{"formula": "MoPd2", "sg": "Immm", "xc": "PET-MAD-S 1.6 (machine-learned potential)", "E_f [eV per atom]": -0.06}
{"formula": "Nb4Rh", "sg": "#166", "xc": "optB86b-vdW", "E_f [eV per atom]": -0.15}
{"formula": "LaYTl2Te4", "sg": "P2/m", "xc": "vdW-DF-cx", "remark": "doubtful: it includes the strain energy of another functional's geometry", "E_f [eV per atom]": -1.11}
{"formula": "Ta5Mo", "sg": "Cmmm", "xc": "PET-OMAD-S (machine-learned potential)", "E_f [eV per atom]": -0.06}
{"formula": "AlIn3N4", "sg": "#221", "xc": "HSE06", "E_f [eV per atom]": 0.07}
{"formula": "Ta7In", "sg": "Fm-3m", "xc": "LDA", "remark": "doubtful: it includes the strain energy of another functional's geometry", "E_f [eV per atom]": 0.23}
{"formula": "Ag3HF2", "sg": "P-3m1", "xc": "MS0", "E_f [eV per atom]": -0.55}
{"formula": "TiNb2B6", "sg": "#166", "xc": "SCAN+rVV10", "E_f [eV per atom]": -0.87}